DFT results

Formula	Symmetry	Method	Atomic volume [Å³ per atom]
GaMoTe2	#12	r2SCAN+rVV10	30